Computed values

Formula & Symmetry & Case & Functional & Remark & Result \\
\hline
dissociation of adsorbed N2H4 into 2 adsorbed NH2 on Ru(0001) with 5.9 preadsorbed CH3 per nm² & - & 1.02 nm² cell & rev-vdW-DF2 & this method missed its lab check on clean surfaces' barriers; any barrier to entering the layer is left out & TS energy vs. gas-phase reactant -0.98 eV \\
amorphous In-Ga-Zn-O (In:Ga:Zn = 4:2:3) & - & O atom (bonded to 1 In, 1 Ga and 1 Zn; 2.41 Å from the defect) at interstitial H (charge +1; as a hydroxyl; nearest metals In at 2.6 Å, In at 2.7 Å, In at 2.8 Å, In at 2.9 Å and Ga at 3.1 Å) & LAK on r2SCAN geometries & such values missed their lab check; a learned potential made the glass & NQCC C_Q for ¹⁷O 4.62 MHz \\
amorphous ternary oxide containing indium and zinc in a mole ratio of 1 to 2 & - & Zn atom (bonded to 4 O; 2.52 Å from the defect) at an O vacancy (charge +2; the missing O was bonded to 2 In and 2 Zn; nearest metals In at 2.4 Å, Zn at 2.5 Å, Zn at 2.7 Å, In at 2.8 Å and Zn at 2.9 Å) & r2SCAN meta-GGA & such values missed their lab check; a learned potential made the glass; includes a lasting rearrangement of the glass; the sign means little, as η is near 1 & ⁶⁷Zn quadrupolar coupling constant C_Q -27.5 MHz; electric field gradient asymmetry parameter 0.99 \\
Al3Zr & Pm-3m & interstitial C next to a vacancy of Al & r2SCAN meta-GGA & not checked against measurements & defect formation energy relative to the lowest-energy C site at the Al-rich limit where a native defect becomes spontaneous 0.73 eV; defect formation energy relative to the lowest-energy C site at the Zr-rich limit where a native defect becomes spontaneous 0.28 eV; E_f − E_f,min for C sites at mid-range chemical potentials 0.50 eV \\
hydroxylated m-HfO2(-111) (2.3 terminal OH nm⁻², 2.3 bridging OH nm⁻²) & - & reaction O-H* + O-AlMe2* → (O)2AlMe* + CH4 (later ligand exchange; following O-H* + AlMe3 → O-AlMe2* + CH4; the grafted Al is bonded to one O and one OH of the surface), 1.31 nm² cell & HSE06-D3(BJ)//r2SCAN+rVV10 & not checked against measurements & energy of reaction including desorption of the gaseous product 0.32 eV; E_rxn to the separated products, at the best site found 0.14 eV; ΔE_rxn to the adsorbed products, prior to product desorption 0.11 eV; desorption energy of the gas-phase product 0.21 eV \\
tantalum disilicide & P6_222 & S hopping between interstitial positions, at rest S takes a site of Si and pushes that atom out, at the highest saddle for diffusion in three dimensions, S next to 4 Si and 2 Ta, host Si displaced off the lattice sites & r2SCAN meta-GGA & - & smallest ħω of the three localized S modes in a rigid host lattice 34 meV; second-lowest of the three local vibrational mode energies of S (host atoms fixed) 44 meV; highest vibrational mode energy ħω of S (host atoms fixed) 54 meV \\
bare (010) β-Ga2O3 & - & Cl atom (in AlCl2; bonded to Al) of reacted AlCl3 (split into AlCl2 (on Ga and O) and Cl (on Ga)), coverage 0.73 per nm² & r2SCAN ΔSCF on r2SCAN+rVV10 geometries & not checked against measurements; the surface is metastable, as it has a lower form; other products may be lower & Cl 2p3/2 binding energy shift relative to Cl bonded to Al in gas-phase AlCl3 -1.45 eV; initial-state contribution to the chlorine 2p3/2 chemical shift from chlorine bonded to aluminum in AlCl3 vapour -0.41 eV; final-state contribution to the Cl 2p3/2 core-level shift relative to Cl bonded to Al in gas-phase AlCl3 -1.04 eV \\
reaction Hf(CH3O)(MeCp)2(CH3)* → Hf(MeCp)2(CH3)* + CH3O* on Hf/N-terminated HfN(100) & - & - & harmonic transition-state theory on optB88-vdW//rev-vdW-DF2 & the same calculation in rev-vdW-DF2 missed its lab check on barriers & log10 of the rate constant of the forward reaction in s⁻¹ at 200 °C 0.8; log10 of the rate constant of the forward reaction in s⁻¹ at 300 °C 2.7; log10 of the rate constant of the forward reaction in s⁻¹ at 400 °C 4.1; log10 kb (s⁻¹ per site, unit coverages) at 300 °C 4.8; log10 γ at 300 °C, γ = reaction probability per gas-surface collision 0.0 \\
c-boron nitride & - & B-site Co, net spin 2 μB at charge 0 and 3 μB at charge -1 & HISS & such values missed their lab check & emission FWHM at 0 K for electron capture in charge state 0 0.61 eV; emission FWHM at 0 K for hole capture in charge state -1 0.56 eV \\
amorphous ternary oxide containing indium and zinc in a mole ratio of 1 to 5 & - & Zn atom (bonded to 5 O; 2.72 Å from the defect) at interstitial H (charge -1; as H on metal; nearest metals Zn at 1.7 Å, In at 1.9 Å, Zn at 2.7 Å, Zn at 2.8 Å and Zn at 3.0 Å) & LAK on r2SCAN geometries & such values missed their lab check; a learned potential made the glass; usually not the lowest form at this charge; includes a lasting rearrangement of the glass & ⁶⁷Zn quadrupolar coupling constant C_Q 16.2 MHz \\
hydroxylated α-cristobalite SiO2(101) (single silanols, 4.9 OH/nm²) & - & band of the O-H stretch of weakly hydrogen-bonded OH bonded to Si (one mode per cell) at the reacting site after the step O-H* + Si(nPr)(OMe)3 → O-Si(OMe)3* + C3H8, 1.6 nm² cell & r2SCAN+rVV10 & such values missed their lab check in r2SCAN+rVV10; the product may have lower forms & harmonic vibrational frequency 3725 1/cm; harmonic frequency with H replaced by D 2713 1/cm \\
hexagonal lanthanum oxide & P-3m1 & interstitial H neighboring La-site Sr, charge 0, atom: O with 1 H at 0.98 Å, 5 La at 2.72 to 2.95 Å and 1 Sr at 2.97 Å, 1.0 Å from the defect & PBEsol ΔSCF on r2SCAN geometries & such values missed their lab check & O 1s core-level shift relative to the same site in the perfect crystal 2.55 eV; O 1s core-level shift with respect to the site-averaged pristine bulk value 2.29 eV \\